Calculated properties

Calculations on the reaction Ta-N + NH3 → Ta-NH2 + H-N of one molecule with one Ta-N bond in amorphous Ta3N5 (at one 2.04 Å bond picked as typical, with the attacked Ta bonded to 6 N, and the leaving N to 4 Ta at angles of 99°, 112° and 127° to the bond, in the product) with r²SCAN+rVV10 (remark: a learned potential made the glass; other bonds change too; the attacked bond doesn't fully break) yield a Ta–N distance for the scissile bond (attacked to departing atom) of 2.13 angstrom, a Ta–N_mol distance at the attacked Ta of 2.22 angstrom, an interatomic distance between the reacting molecule's N and the migrating H of 3.31 angstrom and an interatomic distance between the departing N and the migrating H of 1.05 angstrom.